With PBEsol ΔSCF on HSE06 geometries, we obtain for a Ga atom (bonded to 4 O at 1.77 to 1.94 Å; 2.7 Å from the defect's centre; 0.5 Å into the amorphous InGaZnO4 from the interface) at an O vacancy (charge +2; 0.2 Å into the amorphous InGaZnO4 from the interface) in a stack of amorphous Al2O3 on amorphous InGaZnO4 (remark: atoms' shifts narrowly missed their lab check; one small model of the interface; includes a wider rearrangement of the stack) a core-hole relaxation contribution to the Ga 2p chemical shift vs. the defect-free a-InGaZnO4 interior average of 0.15 eV.